Computed values

According to PBEsol, Y4SbAs3 (Pm-3m) has a transverse wave speed c_T in a polycrystalline solid of 2.930 km/s and a θ_D^el of 330.6 K.
According to PET-OMAD-S (machine-learned potential), Li3Tl (No. 225) (pressure: 3 GPa) has a lowest q = 0 optical phonon frequency ν_opt (minus sign if imaginary) of 215.4 cm-1.
At the PBEsol level, CsCdP (P4/nmm) shows a θ_D^el of 187.9 K.
At the HISS+SOC level, PtNiAgAl3 (No. 99) shows a theoretical bandgap of 0.00 eV.
In experiments on Cd0.4Zn0.6Te (alloy, zincblende, F-43m), the optical gap is 1.7 eV (film, direct, thermally evaporated, annealed at 400 C in Ar, UV-VIS-NIR spectroscopy). According to HSE06, Cd2Zn3Te5 (No. 119) (+1.2% shear deformation between [100] and [001]) has a theoretical bandgap of 1.78 eV.
According to r²SCAN, MgHgGe2As4 (No. 82) (-1.2% [001] uniaxial strain) has a lowest q = 0 optical phonon frequency ν_opt (minus sign if imaginary) of 41.59 cm-1.
According to HSE06, Ag2Zn2In2TeSe5 (No. 1) has a theoretical direct band gap of 0.952 eV.
According to CAM-B3LYP+SOC, CdHg2ZnTe4 (No. 160) has a theoretical direct band gap of 2.365 eV.
According to RS-DDH, BaSr2NiO4 (No. 15) has a theoretical bandgap of 3.37 eV.
According to r²SCAN, Pd6FeCoAg4 (No. 139) (remark: not the ground state) has a total magnetic moment per atom of 0.54 μB per atom.
According to PBEsol, Ti2NiB2 (No. 127) has a c33 of 352.1 GPa, a c44 of 216.4 GPa, a Poisson's ratio (Voigt–Reuss–Hill average) of 0.218, an isotropic aggregate V_P of 8.790 km/s, a transverse wave speed c_T in a polycrystalline solid of 5.277 km/s and a θ_D^el of 802.1 K.
At the PBEsol level, KIrS2 (No. 164) shows a lowest q = 0 optical phonon frequency ν_opt (minus sign if imaginary) of 98.94 cm-1, an average high-frequency dielectric constant of 8.866 and a n_∞ (orientational average) of 2.978.
At the PBEsol level, MgCdGe2BiAs3 (No. 1) shows a formation enthalpy of -0.06 eV/atom.
At the HISS level, Pb4SSe2Te (P4/mmm) shows a theoretical direct band gap of 0.629 eV.
According to r2SCAN-L, HfZrPtTe6 (P3m1) has a mean density of states in a window of roughly ±0.2 eV centred on E_F of 0.238 states/eV per atom.
According to PET-OMAD-S (machine-learned potential), rock-salt SrSe (No. 225) has a Voigt–Reuss–Hill shear modulus of 26.73 GPa, an aggregate Young's modulus Y (VRH) of 65.73 GPa, a c11 of 98.93 GPa, a c12 of 11.27 GPa, a c44 of 18.98 GPa and a highest Γ-point phonon frequency of the simulation cell of 145.4 cm-1.
At the PBEsol level, FrCs5H2F4 (C2/m) shows an average electron effective mass of 0.45 m0.
According to PET-MAD-S 1.6 (machine-learned potential), Al4NP2Bi (No. 115) has a formation enthalpy of -0.45 eV/atom.
According to PBEsol, Be2SiCN4 (I212121) has a formation enthalpy of -0.77 eV/atom.
According to PBEsol, MgCdGe2As4 (No. 82) (remark: doubtful: the gap is so narrow that the bands may be inverted) has a hole eff. mass (directional harmonic avg.) of 0.064 m0.
According to PBEsol, HgZnSe2 (No. 160) has a mean atomic volume of 25.5 Å³/atom.
According to r²SCAN, ZrTiMoPd (No. 216) has a mean density of states in a window of roughly ±0.2 eV centred on E_F of 0.444 states/eV per atom, an average band velocity magnitude at E_F of 3.791 10⁵ m/s, a Drude plasma energy ħω_p averaged over directions of 3.349 eV and a (ρλ)_avg over directions of 19.52 10⁻¹⁶ Ω m².
According to r²SCAN, TiTaAuC (R3m) has a lattice constant a of 3.109 Å, a c lattice constant of 20.53 Å, a calculated density of 12.69 g/cc and a mean nearest-neighbour (NN) spacing of 2.321 Å.
According to r²SCAN, La3Y3Hg3Mg2Al (No. 44) has a mean atomic volume of 28.0 Å³/atom.
According to optB88-vdW, In3AlP3Sb (No. 25) ((100) biaxial strain, ε = +3%) has a theoretical bandgap of 0.00 eV.
At the PET-OMat-S (machine-learned potential) level, CsKNa2Te2 (P4mm) (+2.4% biaxial strain in the (110) plane, other dimensions held) (remark: without LO-TO splitting) shows a highest phonon wavenumber at q = 0 (without LO–TO splitting) of 165 cm-1.
According to HSE06, HfTa3Nb2C6 (No. 156) has a mean density of states in a window of roughly ±0.4 eV centred on E_F of 0.262 states/eV per atom.
At the r²SCAN level, TlGaF6 (No. 148) shows a formation enthalpy of -2.44 eV/atom.
At the PET-OMat-S (machine-learned potential) level, Rb3K3TeS2Se3 (No. 146) (+1.5% [1-100] uniaxial strain, lateral dimensions fixed) shows a lowest q = 0 optical phonon frequency ν_opt (minus sign if imaginary) of 31.93 cm-1.
At the MACE-MPA-0 (machine-learned potential) level, Ba2ScZrO6 (No. 225) shows a formation enthalpy of -3.16 eV/atom.
At the optB86b-vdW level, Pt2CoAl (No. 123) shows a mean atomic volume of 13.7 Å³/atom.
According to PBEsol, Ba3Ti2O7 (No. 42) (-0.75% [010] uniaxial strain) has a total energy per atom referenced to zero strain of 0.403 meV/atom and a uniaxial normal stress (compression negative) of -1.218 GPa.